DFT results

Task: estimate the r2SCAN on HSE06 geometries result for Sc on Hf's site next to Ta on Hf's site in monoclinic HfO2 in P21/c (charge -1, spin 1/2, about C1 symmetry, nucleus: O with 1 Ta at 2.02 Å and 2 Hf at 2.07 to 2.12 Å, 2.02 Å from the atom with the most spin) (remark: the sign means little, as η is near 1).
Answer: quadrupole coupling eQVzz/h of ¹⁷O -1.42 MHz

Task: estimate the harmonic transition-state theory on rev-vdW-DF2 result for the reaction Ni(tmeda)Cl2* → Ni(tmeda)Cl* + Cl* on Al/Ni-terminated NiAl(110) precovered with 3.0 CH3CH(CH2)CH3 per nm² (1.64 nm² cell, tmeda: tetramethylethylenediamine) (remark: this method missed its lab check on clean surfaces' barriers; the barrier may be far too high, as the path may not begin at the reactant's lowest pose; may be too fast, as any rise to the separated fragments isn't counted).
Answer: log10 of the forward rate constant in s⁻¹ (200 °C) 7.7, log10 of the forward rate constant in s⁻¹ (300 °C) 8.5 and log10 of the forward rate constant in s⁻¹ (400 °C) 9.1

Q: What does r2SCAN give for nitrogen interstitial migration in AlV2C in P6_3/mmc, No. 194 (top of the 3D migration barrier, 6-fold V-coordinated N, host C off-lattice)?
A: The vibrational energy ħω of N in the fixed host (lowest of three modes) is 68 meV, the vibrational energy ħω of N in the fixed host (middle of three modes) is 74 meV and the vibrational energy ħω of N in the fixed host (highest of three modes) is 82 meV.

Q: What does r2SCAN give for Zn substituting for Cu at the (112)[1-10] symmetric tilt grain boundary in θ-CuAl2 (substituting on the most compressed Cu site, one solute atom per 0.83 nm²) (remark: not checked against measurements)?
A: The segregation energy from a substitutional site in bulk CuAl2 (negative if bound) is 0.18 eV.

Q: What does HSE06 give for Sn-doped wurtzite ZnO with Sn on 2.08% of cation sites and charge-compensating vacancies on 2.08% of cation sites (zero pressure, one Zn46SnO48 SQS) (remark: the same calculation in r2SCAN+rVV10 missed its lab check)?
A: The optical permittivity perpendicular to c is 3.71 and the optical permittivity along c is 3.77.

Q: What does HSE06 give for interstitial Fe in diamond-cubic Ge in Fd-3m (at the measured lattice, charge +1, spin 3/2, about C3v symmetry, nucleus: Ge with 4 Ge at 2.44 to 2.45 Å, 4.73 Å from the atom with the most spin, mean of 3 alike) (remark: the isotropic part lacks core polarization)?
A: The isotropic ⁷³Ge hyperfine coupling a is -1.18 MHz and the axial ⁷³Ge hyperfine coupling b (A∥ = a + 2b) is -0.09 MHz.

Task: estimate the rev-vdW-DF2 result for the reaction chd* → cyclo[CH2CHCHCHCHCH]* + H* on Rh(111) precovered with 3.0 CH2CHCH2 per nm² (1.01 nm² cell, chd: 1,3-cyclohexadiene) (remark: this method missed its lab check on clean surfaces' barriers; the barrier may be too high, as the path starts above the reactants' lowest state; the layer rearranges into a higher form than its reference, and a lower one may exist; the clean surface's value is doubtful).
Answer: energy of the transition state less that on the clean surface, both relative to the gas 1.15 eV

Task: estimate the PBEsol result for randomly placed interstitial O atoms in CoAl in Pm-3m (6.1 per 100 lattice sites, begun with parallel moments) (remark: the interstitials may not be on their most stable site; not fully relaxed).
Answer: typical distance from O to the nearest O 3.43 Å, typical distance from O to the nearest Al 1.87 Å, typical distance from O to the nearest Co 1.85 Å, typical distance from Al to the nearest Al 2.78 Å, typical distance from Al to the nearest Co 2.37 Å and typical distance from Co to the nearest Co 2.78 Å